Ti3CoB2 (Amm2), hydrogen interstitial defect (H_i) by PBE => binding energy (BE) of one additional H atom 0.57 eV, excess volume of the cell with one added H atom over the pristine cell 2.2 Å³, total magnetic moment of the cell with one extra H atom relative to the pristine cell 0.21 μB